Calculated properties

At the PBE0@PBE level, monoclinic ordered Ga$_{0.5}$Al$_{0.5}$N in Cm, monoclinic shows a theoretical smallest direct gap of 4.935 eV.